{"formula": "monoclinic LuNbO4", "sg": "P2/c", "xc": "PBE", "calculated bandgap [eV]": 3.40}
{"formula": "hexagonal GaN", "case": "(10-10) surface, 8.3 Å slab", "xc": "r2SCAN", "remark": "doubtful: it includes the strain energy of another functional's geometry", "E_surf [J/m2]": 1.84}
{"formula": "WGeSi", "case": "(100) film, about 8 Å thick, with Pt for the outermost Ge", "xc": "PBEsol", "E_vac − EF [eV]": 4.95}
{"formula": "tetragonal Pb2TeS", "sg": "P4/mmm", "xc": "r2SCAN", "V/N [Å³/atom]": 31.1}
{"formula": "monoclinic MgCd2C3N6", "sg": "C2/m", "case": "(010) surface, 10.3 Å slab", "xc": "LDA", "E_vac − E_CBM [eV]": 3.14}
{"formula": "orthorhombic Ge", "sg": "Cmcm", "case": "(001) surface, H-capped slab of thickness 19.8 Å", "xc": "HSE06@PBE", "remark": "doubtful: the step to a band edge, which was taken from another method's bands, may not hold here", "E_vac − E_CBM [eV]": 3.75}
{"formula": "B2 AgCd", "case": "neutral Ag vacancy, supercell size: 32 atoms", "xc": "r2SCAN", "mean radial displacement of the defect's first coordination shell (positive outward) [Å]": -0.112, "maximum host-atom displacement [Å]": 0.112}
{"formula": "TaPbS2", "sg": "P63/mmc", "xc": "r²SCAN+rVV10", "remark": "doubtful", "electronic density of states near the Fermi level (within about 0.4 eV) [states/eV per atom]": 0.318}
{"formula": "CaRuO3", "sg": "Pnma", "case": "(100) surface, 8.3 Å film", "xc": "PBE", "E_vac − EF [eV]": 4.36}
{"formula": "L21 Co2NiGe", "case": "(110) surface, 4.0 Å slab", "xc": "PBEsol", "spin polarization P close to the Fermi level [%]": -59.03, "highest spin magnetic moment among all atomic sites [Bohr magnetons]": 1.253}
{"formula": "monoclinic Ge4SSeTe2", "sg": "Pm", "case": "two-dimensional (2D) nanosheet, 1 layer thick", "xc": "HSE06@PBE", "ionisation energy [eV]": 4.34}
{"formula": "cubic Cd4Se3S", "sg": "P-43m", "xc": "LDA", "ΔH_mix relative to CdS (F-43m) and CdSe (F-43m) [meV/atom]": 3.724}